Compound	Space group	Case	Functional	Result
CaMg15Ge16AsN31	P1, #1	-	DFT-HSE06	calculated fundamental gap including spin–orbit effects 3.15 eV
NpB6O12	R-3, #148	-	DFT-r2SCAN	modulus of rigidity (G) 22 GPa; Young modulus 56 GPa
CsAcO2	P4/nmm, #129	-	r2SCAN+rVV10	modulus of rigidity (G) 13 GPa; Young modulus 35 GPa
Ag5V2O8	P-4, #81	neutral oxygen-site vacancy (v_O), O-rich	DFT-r2SCAN	energy of formation 0.47 eV
Ag2HgGeS4	Pc, #7	-	DD-r2SCANH with spin-orbit coupling	smallest vertical gap relative to the band gap Eg, both from DD-r2SCANH 0.00 eV
NiPdSb2	P-3m1, #164	-	r2SCAN+rVV10	D_calc 9.09 g/cm^3; decomposition energy (negative if stable) 0 meV per atom; E_coh 4.06 eV/atom; density of states at the Fermi level 0.39 per eV per atom
TlCu12In6Al5S24	C2, #5	-	r2SCANh	ΔEf -0.79 eV/atom
TcSb	P213, #198	-	DFT-r2SCAN	B0 136 GPa
(130) Ta3ZnN surface	Cmcm, #63	-	DFT-r2SCAN	surface energy σ 2.14 J m-2
Mg5Pd6Si	Cmmm, #65	-	DFT-r2SCAN	magnetic moment 0.00 μB/atom
La2SiC	I-42d, #122	-	DFT-r2SCAN	B0 63 GPa
Hf4PdGe4	Pnma, #62	-	DFT-r2SCAN	B0 142 GPa